Simulation summary

gas-phase dissociative electron attachment e⁻ + AlMe2(OH) → AlMe(OH) + CH3⁻ by CCSD(T)//ωB97X-D3(BJ) (remark: not checked against measurements) -> 0 K thermochemical limit for the reaction 3.47 eV
3C-SiC:Sb (F-43m, 0.926% of C sites, [Sb] = 4.5×10²⁰ cm⁻³), periodically repeated neutral dopants, lattice constants fixed at the undoped r2SCAN values, no SOC by TASK on r2SCAN geometries (remark: the same calculation in HSE06 missed its lab check) -> calculated dopant-induced band-gap change ΔEg between host-derived band edges -0.232 eV
Si(111) with a full layer of F, one on each top Si atom, etch step (*Si)SiF3 + F2(g) → *SiF + SiF4(g) (F2 breaking the last Si-Si back bond; once the site has reacted with 2 F2), lateral cell area of 1.15 nm² by HSE06-D3(BJ)//r2SCAN+rVV10 (remark: not checked against measurements; an adsorbed atom starts beneath the surface; other bonds change too) -> energy of the adsorbed product state with respect to the separated reactants -7.13 eV
α-cristobalite SiO2(101) at a single-silanol coverage of 4.9 groups/nm², etch step (*O)2Si(OH)2 + HF(g) → (*O)SiF(OH)2 + *OH (HF breaking the Si-O back bond; once the site has reacted with 1 H2O), periodic slab with a lateral area of 1.63 nm² by transition-state theory on HSE06-D3(BJ)//r2SCAN+rVV10 with a CCSD(T) cluster correction (remark: r2SCAN+rVV10 missed its lab check on barriers) -> log10 of the elementary-step rate per free surface site in s⁻¹ from the gas at p = 1 Torr and T = 25 °C -14.4, log10 of the elementary-step rate per free surface site in s⁻¹ from the gas at p = 1 Torr and T = 250 °C -7.6, log10 of the elementary-step rate per free surface site in s⁻¹ from the gas at p = 1 Torr and T = 600 °C -3.9, decadic logarithm of the barrier-crossing rate constant in s⁻¹ from the adsorbed state at 25 °C -13.1, decadic logarithm of the barrier-crossing rate constant in s⁻¹ from the adsorbed state at 250 °C -2.5, decadic logarithm of the barrier-crossing rate constant in s⁻¹ from the adsorbed state at 600 °C 3.1
substrate-free ZrO2 film with a thickness of 6 cation layers, cut parallel to the (100) plane of the polar Pca21 crystal, bulk P along [001], H2O surface density of 4 per 26 Å² on each of the two faces by r2SCAN+rVV10 (remark: not checked against measurements) -> diagonal component of the surface stress tensor along the 5.06 Å cell edge (tension positive) -0.41 N/m, in-plane surface stress normal to the 5.06 Å lattice vector (positive = tensile) -1.46 N/m, magnitude of the shear component of the surface stress along the 5.06 Å axis 0.21 N/m
self-trapped holes (a peroxide at charge +2) in amorphous In-Ga-Zn oxide (In:Ga:Zn = 10:1:1), on atoms within a few Å of an O site at the top of the valence band, originally bonded to Zn at 1.99 Å, In at 2.00 Å, In at 2.05 Å by r2SCAN meta-GGA (remark: a learned potential made the glass; not checked against measurements, and a related check on crystals missed; a single hole may be bound too weakly; one site in one model; includes a lasting rearrangement of the glass; a lower form of another sort isn't counted; the holes would rather be in the valence band) -> U_eff -0.06 eV
the gas-phase reaction VF4 + H2O → VF3(OH) + HF by PBE0-D3(BJ) (remark: not checked against measurements) -> enthalpy of reaction at 298 K 20.1 kJ mol⁻¹, ΔS_rxn at 298 K and 1 bar 3 J/(mol K)
protonolysis reaction NbCl5 + CH3CH(CH3)OH → Nb(CH3CH(CH3)O)Cl4 + HCl in the gas phase by ωB97M-V//ωB97X-D3(BJ) (remark: this method missed its lab check on transition metals' reaction enthalpies) -> ΔH_rxn at 298 K -48.9 kJ mol⁻¹, Gibbs free energy of reaction at 100 °C and 1 bar -42.8 kJ mol⁻¹, Gibbs free energy of reaction at 200 °C and 1 bar -40.4 kJ mol⁻¹, Gibbs free energy of reaction at 300 °C and 1 bar -37.9 kJ mol⁻¹, Gibbs free energy of reaction at 400 °C and 1 bar -35.4 kJ mol⁻¹
Rh (Fm-3m, No. 225), free-standing 0.76 nm thick (100) film, number of atomic layers N = 4 by RPBE on rescaled r2SCAN geometries (remark: functionals differ widely on its moments) -> maximum atomic magnetic moment 0.33 μ_B, algebraically smallest magnetic moment on any atom (largest moment defined as positive) 0.09 μ_B, sum of local magnetic moments per 4-atom cell 0.84 μ_B
In-substituted wurtzite AlN (16.7% cation-site substitution), (0001) film, -2% biaxial strain, one Al40In8N48 SQS by DFT-LDA (remark: not checked against measurements) -> √(C33^D/ρ) 9.85 km s⁻¹
the aqueous conversion of [Pb(H2O)6]²⁺ (distorted pentagonal pyramidal, singlet) to [Pb(H2O)5]²⁺ (square pyramidal, singlet), balanced by liquid water by LC-ωPBE-D3(BJ)/SMD//B3LYP-D4 with no outer waters (remark: not checked against measurements) -> standard Gibbs energy change at 25 °C -7.9 kJ mol⁻¹
O-deficient, La-doped monoclinic HfO2 (P21/c), 12.5% of cation sites holding La and 3.12% of O sites empty for charge neutrality, 0 GPa, Hf28La4O62 quasirandom supercell, single configuration by HSE06 on r2SCAN+rVV10 geometries (remark: not checked against measurements) -> calculated band gap (counting any defect levels) 5.3 eV
hydroxylated tetragonal SrTiO3(001), SrO-ended, with 3.3 OH that bridge two Sr and 3.3 lattice OH per nm², band of the O-H stretch of hydrogen-bonded OH bonded to two Sr and Ti (4 modes per cell), lateral cell size 1.2 nm² by rev-vdW-DF2 (remark: not checked against measurements; the real surface's full reconstruction is left out) -> integrated IR absorption intensity per cell, polarised along the surface normal 980 km/mol
a free-standing (100) film of 2 cation layers cut from β (C2/m) Ga2O3, indexed on a 12.2 × 3.0 × 5.8 Å cell, bare by r2SCAN+rVV10 (remark: not checked against measurements) -> average bond length d_avg in cation layer 1 from the surface (mean of both sides of the slab) 1.917 Å
amorphous Si3N4 with 4.3 NH2 and 4.3 NH per nm², reaction N-[C2H6ClSi]* + MoCl5 → N-MoCl4* + [C2H6ClSi]Cl at a full inhibitor layer of dichlorodimethylsilane (bound by SiMe2Cl2 + H* → SiC2H6Cl* + HCl; 2.6 per nm²), less one molecule per cell,, 1.16 nm² cell by rev-vdW-DF2//r2SCAN+rVV10 (remark: not checked against measurements; a structure isn't fully relaxed; from a constrained structure, not a true saddle; its edge-sharing tetrahedra may be unusually reactive; one patch of a glass that a learned potential made; the slab has a lower form) -> apparent barrier (transition state vs. separated reactants) 3.18 eV, energy barrier with respect to the adsorbed state 4.23 eV
the gas-phase dissociative ionization e⁻ + BCl(NH3) → BCl + NH3⁺ + 2 e⁻ by r2SCAN-D4//ωB97X-D3(BJ) (remark: not checked against measurements) -> 0 K thermochemical limit for the reaction 10.28 eV